Simulation summary

Formula & Symmetry & System & Theory & Volume [Å³ per atom] \\
\hline
Al$_{2}$NP & Ima2 & - & MACE-MPA-0 (machine-learned potential) & 15.0 \\
GaIn$_{2}$BN$_{4}$ & Pm & - & PBE & 12.4 \\
zinc-blende SiGe & - & - & PBE & 22.1 \\
Na$_{6}$PtV$_{2}$F$_{18}$ & P1 & - & PBE+U & 14.8 \\
GeSi$_{2}$ & Cm & -0.75% uniaxial strain along [001] & PBE & 21.4 \\
TaNbC$_{2}$ & R-3m & -0.75% uniaxial strain along [1-100] & PBEsol & 10.9 \\
LiBiVO4 & Imma & - & PBE+U & 14.1 \\
GaPb & P6$_{3}$/mmc & - & PBE & 27.6 \\